DFT results

the gas-phase oxidative addition NiCl2 + Si2H6 → Ni(SiH3)2Cl2
functional: ωB97X-D3(BJ)
Δ_rS(298 K, 1 bar): -147.5 J/(mol K)
reaction zero-point energy change ΔE_ZPE: 8.0 kJ/mol

hydroxylated (-111) surface of monoclinic HfO2 with 2.3 terminal and 2.3 bridging OH groups per nm², O atom (bonded to H and P; donating an H bond to O; O-P 1.56 Å) of intact adsorbed BuPO3H2, coverage 0.76 per nm²
functional: HSE06 ΔSCF on r2SCAN+rVV10 geometries
remark: its lab check passed, but had no case like this; at best metastable, as a reacted form is lower
O 1s XPS peak position on a binding-energy scale zeroed at the adsorbate-free surface's vacuum level and calibrated with one measured line: 537.87 eV
O 1s binding energy shift relative to the substrate peak: 2.68 eV

rearranged form of amorphous SiO2 with F, one impact of a neutral 50 eV Ar atom, incident along the normal, aimed at a point 0.1 Å from the middle of the widest gap between the top atoms, on a line that passes 1.84 Å from F 0.5 Å below the top and 1.56 Å from O 1.2 Å below the top, slab at 0 K, at the moment of the greatest force on the projectile
functional: RPBE on r2SCAN geometries
remark: not checked against measurements; one trajectory, not a mean; a learned potential made the glass
potential energy relative to the slab at rest and the projectile at infinity: 21.00 eV

reaction Ti(cyclo[CCHCHCHCH])* → Ti* + cyclo[CCHCHCHCH]* on Si-terminated C54-TiSi2(111)
functional: rev-vdW-DF2
remark: this method puts whole depositions too far uphill; the surface itself rearranges
reaction energy for separately adsorbed reactants and products: 1.42 eV

decomposition of adsorbed CH3NCH to adsorbed CH3N and adsorbed CH on N/Ti-terminated TiN(100)
functional: harmonic transition-state theory on RPBE//rev-vdW-DF2
log10(k_f/s⁻¹) at 200 °C: -4.8
log10(k_f/s⁻¹) at 300 °C: -1.7
log10(k_f/s⁻¹) at 400 °C: 0.5
log10(k_rev/s⁻¹) at 300 °C, per site at unit coverages: 6.7

a-SiBCN (8 at.% H, Si28B24N54C8H10 supercell), reaction B-N + NH3 → B-NH2 + H-N of one molecule with one B-N bond, mean over 3 typical bonds
functional: r2SCAN+rVV10
remark: this method missed its lab check on reaction energies; the glass is a bond-switching model; this glass's gap and easiest reactions may be those of defects; at some sites the attacked bond doesn't fully break
reaction energy relative to the gas-phase molecule and the pristine glass (negative = exothermic): 0.07 eV

beta-Si3N4 (P63/m), O on N's site next to a vacancy of Si, charge -3, on the N site with 3 Si at 1.73 Å, atom: Si with 1 O at 1.63 Å and 3 N at 1.72 to 1.75 Å, 1.6 Å from the defect
functional: HSE06 ΔSCF on r2SCAN geometries
remark: such values missed their lab check; the frozen core may make Si's shifts 10 to 20% too large
binding-energy shift of the Si 2p photoemission peak from its position in the defect-free material: -0.96 eV

bare (010) surface of NiSi (space group Pnma, b < a and b < c), C atom (bonded to H and 2 C, and to Si of the surface; one of 2 alike) of intact adsorbed NiCp2, coverage 0.89 per nm²
functional: r2SCAN on r2SCAN+rVV10 geometries
remark: the thin slab distorts; the surface is metastable, as it has a lower form; partly dissociated, with a bond stretched by over 18%
Bader effective charge of carbon in the ground state: -0.55 e
Bader atomic charge q(C) in the core-hole final state, hole charge counted: -1.27 e
change in adsorbate Bader electron population from the ground state to the core-hole state (overestimates electron transfer): 0.59
difference between the highest and lowest initial-state C 1s shifts of like atoms: 0.07 eV